NbV$_2$Zn$_3$ (C2/m, #12)
functional: DFT-r2SCAN
average Zn-site bond length (12 nearest neighbors): 2.720 Å